DFT results

Within r²SCAN, ZnO (wurtzite) (film orientation (0001), biaxial strain -2%, switching path: uniform, via layered hexagonal) (remark: not checked against measurements) is found to have a polarization reversal barrier of 372.6 meV per formula unit. Within RPA@r2SCAN on r2SCAN+rVV10 geometries, the noncentrosymmetric orthorhombic Pca2₁ polymorph of HfO2 (coherent (nucleation-free) switching through Pbcm, oxygen shifting across the cation planes, (001) film, -1% biaxial strain) (remark: not checked against measurements) is found to have a polarization reversal barrier of 183.4 meV per formula unit.